1. Br-doped Cu(111)/bcc Ta(110) coincidence interface, most stable site, one solute atom per 0.78 nm², matched at 14:10 surface cells, rotated by 10.2°, Ta strained by 3.1% and -2.7%: r2SCAN (remark: an idealized interface, with no sites tried inside the Ta) r_min(Br–Cu) measured from the solute 2.45 Å, r_min(Br–Ta) measured from the solute 2.51 Å, Q_Bader(Br solute) -0.66 e, Voronoi volume of the Br solute 15.0 Å³